Calculated properties

| compound | system | functional | I partial atomic charge (Hirshfeld) [e] | charge on each fluorine atom by Hirshfeld partitioning [e] | Hirshfeld spin density on I | Hirshfeld spin population on each F atom |
|---|---|---|---|---|---|---|
| gaseous IF6 | name: iodine hexafluoride | ωB97X-D3(BJ) | 1.02 | -0.17 | 0.16 | 0.14 |